First-principles data

Within r²SCAN+rVV10 with HSE06 band edges, Sn incorporated on the Te sublattice in 2H-MoTe$_2$ (space group P6$_3$/mmc, hexagonal) is found to have a most positive stable charge of 0.00 e.
Ti incorporated on the Ta sublattice in ferroelectric TaLiO$_3$ (space group R3c, rhombohedral) was studied in DD-RSH-CAM (remark: this charge state isn't settled), where its d$_{NN}$(Ti–O) at q = -2 equals 1.94 Å and its off-center distance of the Ti dopant, charge state -2 equals 0.06 Å.
a free-standing (110) film of 6 cation layers cut from tetragonal (P42/nmc) ZrO2 (indexed on a 3.6 × 3.6 × 5.2 Å cell, with 1 × (O replaced by 2 Cl) on each face per 26 Å² cell) was studied in HSE06 on r²SCAN+rVV10 geometries (remark: not checked against measurements; it may have no barrier to the lower form; only metastable; the k-mesh can miss a band edge), where its depth of the bulk conduction band minimum below the higher of the two surface vacuum levels equals 4.06 eV and its EA (bulk band edge, lower-vacuum-level surface) equals 4.04 eV.
Within scalar-relativistic r²SCAN, an isolated neutral Co–Lu atom pair (μ < 0 if Lu is δ−, lowest-energy electronic solution found) is found to have a dipole moment at a separation of 0.3 Å of -1.31 D, a dipole moment at a separation of 0.35 Å of 0.41 D, a dipole moment at a separation of 0.4 Å of -0.62 D, a dipole moment at a separation of 0.45 Å of -0.17 D, a dipole moment at a separation of 0.5 Å of 0.04 D and a dipole moment at a separation of 0.6 Å of 0.40 D.
A surface O atom (bonded to Zn and Ga, and to Al of the adsorbate; 0.4 Å below the adsorbate-free surface's top heavy atom) beside intact adsorbed AlMe2(OiPr) on amorphous InGaZnO4 with 6.9 OH per nm² (coverage 0.86 per nm²) was studied in HSE06 ΔSCF on r²SCAN+rVV10 geometries (remark: its lab check passed, but had no case like this; one small patch, and a learned potential made the glass; the surface is metastable, as it has a lower form; a bond of the surface opens), where its O 1s BE (vs. E$_{vac}$ of the adsorbate-free surface, one-point calibration to experiment) equals 535.05 eV and its O 1s binding energy shift relative to the substrate peak equals 0.52 eV.
Within CCSD(T)//ωB97X-D3(BJ), the gas-phase formation of RhH(CO)$_2$ and BH$_2$Cl from RhCl(CO)$_2$ and BH$_3$ via ligand exchange (remark: not checked against measurements) is found to have an enthalpy change of the reaction at 298 K of -13.4 kJ/mol.
Within r²SCAN+rVV10, the band of the antisymmetric Si-Cl stretch of Cl bonded to Si (mixed with the skeletal bend at Si bonded to three Cl and O; 2 modes per cell) at the reacting site after the step O-H* + SiCl4 → O-SiCl3* + HCl on hydroxylated (0001) surface of α-Al$_2$O$_3$ at a bridging OH coverage of 15.3 nm⁻² (supercell cross-section 1.4 nm²) (remark: the product may have lower forms; less sure, as it couples to atoms that were held) is found to have a contrib. of named motion to band of 54 %.
The reaction O-H* + RuO4 → O* and (RuO4·H)* on Cu$_2$O(100) slab with 5.6 bridge-bonded OH per nm² (native Cu oxide model) (simulation cell cross-section 1.43 nm²) was studied in r²SCAN+rVV10 (remark: this method missed its lab check on barriers), where its transition-state energy referenced to the reactants at infinite separation equals -1.72 eV.
Within HISS, Cl on O's site in amorphous In-Ga-Zn oxide (In:Ga:Zn = 2:2:1) (at an O site originally bonded to Ga at 1.86 Å, In at 2.09 Å, In at 2.23 Å) (remark: a learned potential made the glass; not checked against measurements; one site in one model; the ion has left its site, so it's more like an interstitial near a neutral vacancy) is found to have a (-/+) transition level below the conduction band of -0.25 eV.
Ir (space group Fm$\bar{3}$m, cubic) was studied in DFT (r2SCAN), where its bulk DOS at the Fermi level equals 0.876 states/(eV atom).
An In atom (bonded to 6 O; 2.67 Å from the defect) at interstitial H (charge -1; as a hydroxyl; nearest metals In at 2.5 Å, Zn at 2.6 Å, In at 2.7 Å, In at 2.7 Å and In at 3.0 Å) in amorphous In-Ga-Zn-O (In:Ga:Zn = 4:1:1) was studied in DFT (r2SCAN) (remark: such values missed their lab check, which had only other elements; a learned potential made the glass; it may ionize in a larger cell; metals trap two of the electrons, and in HSE06 such forms are almost never as stable as charge +1), where its ¹¹⁵In quadrupolar coupling constant C_Q equals 136 MHz and its electric field gradient asymmetry parameter equals 0.86.
Within HSE06-D3(BJ)//r²SCAN+rVV10 with a ωB97M-V cluster correction, the etch step (*O)3SiBr + HF(g) + H2O(g) → (*O)2SiBrF + *OH + H2O(g) (HF breaking the Si-O back bond, with H2O as the proton's relay) on α-cristobalite SiO$_2$(101) slab terminated by 4.9 single Si–OH groups per nm² of surface (supercell cross-section 1.63 nm²) (remark: not checked against measurements; a better way to the gas may need less) is found to have an E$_{des}$ of the gaseous product of 0.69 eV.